We ran SevenNet-0 (machine-learned potential) on trigonal Co$_{10}$IrNi$_{3}$ [P3m1] and found that its elastic constant C44 is 65.69 GPa and its Poisson's ratio (Hill average) is 0.316.
When the Al$_{\mathrm{Ga}}$ defect in tetragonal GaMn$_{2}$Zn [P4/mmm] (site fraction 1/8) is calculated with DFT (r2SCAN), the substitution energy is -0.1 eV.
We ran hybrid DFT (HSE06) on rhombohedral Al$_{6}$Ni(10$\bar{1}$1) [R$\bar{3}$] (13.8 Å slab) and found that its density of states within about 0.2 eV of the Fermi level is 0.299 states/eV per atom.
When Pb substituting for Sb (site 2 of 2) in Ba3Sb2O [Pbam] (1 in 16) is calculated with SCAN+rVV10 (remark: doubtful: it includes the strain energy of another functional's geometry), the substitution energy is 1.1 eV.
We ran DFT (r2SCAN) on the (10-10) surface of Ti6ZnAs2 [P-62m] (11.9 Å film) and found that its work function is 3.8 eV.
We ran hybrid DFT (HSE06) on tetragonal Co$_{3}$Hf$_{2}$Zr(110) [P4/mmm] (6.6 Å slab) (remark: doubtful: it includes the strain energy of another functional's geometry) and found that its surface energy is 2.3 J/m2.
We ran hybrid DFT (HSE06) on the (10$\bar{1}$0) surface of trigonal IST (In$_{3}$SbTe$_{2}$) [P$\bar{3}$m1] (14.9 Å slab) (remark: doubtful: this k-mesh is coarse for a metal) and found that its work function is 4.5 eV.
We ran DFT (r2SCAN) on the V$_{\mathrm{Y}}^{×}$ defect in rhombohedral Mn$_{3}$S$_{8}$Y$_{3}$ [R$\bar{3}$m] (simulation box of 28 atoms) (remark: not the ground state) and found that its density of states within about 0.4 eV of the Fermi level is 0.295 states/eV per atom, its spin polarisation near the Fermi level is 98.90 %, its net spin moment of the cell is 25 μB and its largest spin moment on one atom is 4.191 μB.
When cubic NbRhRuSc(110) [F$\bar{4}$3m] (11.2 Å slab) is calculated with hybrid DFT (HSE06), the density of states within about 0.2 eV of the Fermi level is 0.439 states/eV per atom.
When the Mo$_{\mathrm{Ti}}$ defect (15-fold site) in orthorhombic NSnTi$_{3}$ [Cmcm] (site fraction 1/18) is calculated with DFT (PBEsol), the lattice constant a is 3.088 Å, the lattice constant b is 11.30 Å, the lattice constant c is 8.358 Å, the mean distance from the doped site to its 2 nearest neighbours is 2.144 Å and the change in volume per atom is -0.190 %.
We ran DFT (PBEsol) on the V$_{\mathrm{Sn}}^{×}$ defect (site 2 of 2) in tetragonal Al$_{2}$N$_{8}$Sn$_{3}$Zn$_{3}$ [P$\bar{4}$] (supercell size: 32 atoms, reference: pure elements) (remark: doubtful) and found that its formation energy is 6.8 eV.
When hexagonal C$_{2}$GeHf$_{4}$P(11$\bar{2}$0) [P$\bar{6}$m2] (8.3 Å slab) is calculated with DFT (r2SCAN), the work function is 3.6 eV.
When tetragonal InIr$_{2}$Ti(110) [P4/mmm] (10.5 Å slab) is calculated with hybrid DFT (HSE06), the density of states within about 0.2 eV of the Fermi level is 0.465 states/eV per atom.
When orthorhombic Cd$_{3}$Mg$_{2}$S$_{3}$Se$_{2}$(100) [Imm2] (6.2 Å slab) is calculated with HISS, the computed band gap is 3.0 eV.
When orthorhombic Al$_{3}$Co$_{6}$Ni$_{2}$Rh [Fmmm] is calculated with DFT (r2SCAN), the lattice constant a is 4.902 Å, the lattice constant b is 7.821 Å and the lattice constant c is 14.72 Å.
When tetragonal Ta$_{3}$W$_{5}$(110) [P4/mmm] (9.0 Å slab) is calculated with HISS, the work function is 4.9 eV.
When a (100) surface slab of MoTaV (thickness ≈ 8 Å, indices referred to the ordered cell) is calculated with vdW-DF-cx, the work function is 4.1 eV.
We ran DFT (r2SCAN) on a neutral Ag vacancy in AgGa7 [Fm-3m] (32-atom cell, Ga-rich) (remark: doubtful: it includes the strain energy of another functional's geometry) and found that its formation energy is 0.8 eV.
When monoclinic Bi$_{2}$O$_{2}$S$_{3}$Sr$_{2}$ [C2/m] is calculated with MACE-MPA-0 (machine-learned potential), the shear modulus (Hill average) is 15.24 GPa, the Young's modulus (Hill average) is 40.04 GPa, the highest zone-centre vibration of the computed cell is 576.8 cm⁻¹, the Poisson's ratio (Hill average) is 0.314, the longitudinal speed of sound in a polycrystal is 3.159 km/s and the transverse speed of sound in a polycrystal is 1.645 km/s.
We ran DFT-LDA on the Te$_{\mathrm{Se}}$ defect in tetragonal Cl$_{5}$Cs$_{2}$NbSe [I4mm] (site fraction 1/4) (remark: doubtful: it includes the strain energy of another functional's geometry) and found that its substitution energy is 0.9 eV.
When a 2D form of monoclinic In$_{2}$SeTe [Cm] (2L) is calculated with r2SCAN+D4, the mean electron effective mass is 0.38 m_e.
When orthorhombic Hf$_{2}$O$_{8}$SiSn [Imm2] is calculated with DFT (r2SCAN), the mean distance from Hf to its 6 nearest neighbours is 2.068 Å.
When monoclinic F$_{5}$K$_{4}$Rb(100) [C2/m] (11.0 Å slab) is calculated with DFT (PBEsol), the ionization energy is 5.3 eV.
When orthorhombic Ir$_{2}$MgRhY$_{3}$Zn$_{2}$(010) [Amm2] (6.2 Å slab) is calculated with DFT (r2SCAN), the work function is 3.2 eV.
We ran DFT (PBEsol) on O substituting for F (site 2 of 5) in K2HTiF7 [P21/m] (1 in 28) and found that its net spin moment of the cell is 1 μB.
When orthorhombic CoRu$_{2}$Sc$_{3}$(010) [Cmmm] (19.9 Å slab) is calculated with hybrid DFT (HSE06), the computed band gap is 0.0 eV.
When the V$_{\mathrm{Ti}}^{×}$ defect in trigonal C$_{3}$Ta$_{2}$Ti [P$\bar{3}$m1] (simulation box of 48 atoms) is calculated with DFT (r2SCAN), the density of states within about 0.4 eV of the Fermi level is 0.259 states/eV per atom.
We ran hybrid DFT (HSE06) on the V$_{\mathrm{Th}}^{×}$ defect in monoclinic K$_{2}$Se$_{4}$SnTh [P2/m] (supercell size: 32 atoms, reference: pure elements) (remark: doubtful: it includes the strain energy of another functional's geometry) and found that its formation energy is 7.1 eV.
When the Pb$_{\mathrm{Bi}}$ defect in monoclinic Bi$_{2}$O$_{4}$Zn [C2/m] (site fraction 1/8) is calculated with DFT (PBEsol) (remark: doubtful: the cell's symmetry or starting geometry may have kept it from a lower structure), the substitution energy is 1.3 eV.
When tetragonal AlGa$_{2}$Ni$_{3}$(110) [P4/mmm] (6.1 Å slab) is calculated with HSE12, the computed band gap is 0.0 eV.
We ran optB88-vdW on a neutral Se-on-S antisite (site 2 of 3) in Ta2W2S3Se5 [P3m1] (36-atom cell) and found that its density of states within about 0.4 eV of the Fermi level is 0.346 states/eV per atom.
We ran DFT (PBEsol) on monoclinic B$_{12}$C$_{2}$LiNa [Pm] and found that its computed band gap is 1.4 eV.